1. Mo3Sb2 (space group R-3m), under 9 GPa pressure: PET-OMAD-S (machine-learned potential) mean atomic volume 17.9 Å³/atom
2. Te4TiV, isolated sheet: DFT (PBE) density of electronic states g(E) within roughly 0.2 eV on either side of the Fermi level 0.554 states/eV per atom, spin polarisation in the vicinity of the Fermi level 27.64 %, highest spin moment of any atom 1.217 μ_B
3. Ta3Ti (space group Cmmm): DFT (PBE) theoretical density 13.60 g/cm³, mean NN distance 2.852 Å, cell parameter a 3.319 Å, lattice parameter b 4.654 Å, c 9.339 Å, average distance from the Ti site to its 8 nearest neighbors 2.854 Å
4. Pt3SeS5, sheet, +1.5% biaxial strain in its plane: RPBE (remark: doubtful) E_vac − E_CBM 4.37 eV